Simulation summary

Q: What does r²SCAN give for LaAuSi$_2$ (space group Cmcm, no. 63)?
A: The CIE L* is 77, the CIE a* is 3, the b* coordinate in CIELAB colour space is 3 and the metric chroma C*$_{ab}$ is 4.

Task: estimate the r²SCAN result for Ba4MgZn3 (space group P4/mmm).
Answer: CIE L* 82, CIE a* -9, b* coordinate in CIELAB colour space 1 and metric chroma C*$_{ab}$ 9

Task: estimate the r²SCAN result for Zr$_4$CAs$_2$N (space group P-3m1, no. 164).
Answer: CIE L* 73, CIE a* 3, b* coordinate in CIELAB colour space 0.00 and metric chroma C*$_{ab}$ 3

Task: estimate the r²SCAN result for In$_6$SnBi (space group P4/mmm, no. 123).
Answer: CIE L* 94, CIE a* 0.00, b* coordinate in CIELAB colour space 0.00 and metric chroma C*$_{ab}$ 0.00

Task: estimate the r²SCAN result for Sc$_2$Pd (space group Pnma, no. 62).
Answer: CIE L* 74, CIE a* 4, b* coordinate in CIELAB colour space 8 and metric chroma C*$_{ab}$ 9

Task: estimate the r²SCAN result for ordered RhSb$_{0.25}$As$_{0.75}$ (space group Pm, no. 6).
Answer: CIE L* 77, CIE a* 0.00, b* coordinate in CIELAB colour space 3 and metric chroma C*$_{ab}$ 3

Q: What does r²SCAN give for ScHf$_2$Zn$_6$ (space group P6/mmm, no. 191)?
A: The CIE L* is 74, the CIE a* is 2, the b* coordinate in CIELAB colour space is 7 and the metric chroma C*$_{ab}$ is 7.

Task: estimate the r²SCAN result for WPt$_3$Zn$_2$ (space group P4/mmm, no. 123).
Answer: CIE L* 81, CIE a* -1, b* coordinate in CIELAB colour space 0.00 and metric chroma C*$_{ab}$ 1

Task: estimate the r²SCAN result for HfFeIrSn (space group F-43m, no. 216).
Answer: CIE L* 69, CIE a* 2, b* coordinate in CIELAB colour space -4 and metric chroma C*$_{ab}$ 4

Q: What does r²SCAN give for V4Mo2Al3C3 (space group C2/c)?
A: The CIE L* is 71, the CIE a* is 4, the b* coordinate in CIELAB colour space is -7 and the metric chroma C*$_{ab}$ is 8.

Task: estimate the r²SCAN result for La$_2$Pd$_3$CuZn$_4$ (space group P-4m2, no. 115).
Answer: CIE L* 82, CIE a* -3, b* coordinate in CIELAB colour space 10 and metric chroma C*$_{ab}$ 10

Q: What does r2SCAN+rVV10 give for CuGe$_2$Se$_4$ (space group P-42m, no. 111)?
A: The CIE L* is 58, the CIE a* is 0.00, the b* coordinate in CIELAB colour space is -1 and the metric chroma C*$_{ab}$ is 1.

Q: What does r²SCAN give for Ni$_6$PtB$_3$ (space group P2$_1$/m, no. 11)?
A: The CIE L* is 79, the CIE a* is 0.00, the b* coordinate in CIELAB colour space is 6 and the metric chroma C*$_{ab}$ is 6.

Q: What does r²SCAN give for Y6CS5 (space group C2/m)?
A: The CIE L* is 57, the CIE a* is 40, the b* coordinate in CIELAB colour space is 17 and the metric chroma C*$_{ab}$ is 44.

Q: What does r²SCAN give for CuAgZn (space group P4/nmm, no. 129)?
A: The CIE L* is 96, the CIE a* is -9, the b* coordinate in CIELAB colour space is 28 and the metric chroma C*$_{ab}$ is 29.

Task: estimate the r²SCAN result for PrGa2Al2 (space group I4/mmm).
Answer: CIE L* 82, CIE a* 0.00, b* coordinate in CIELAB colour space 1 and metric chroma C*$_{ab}$ 1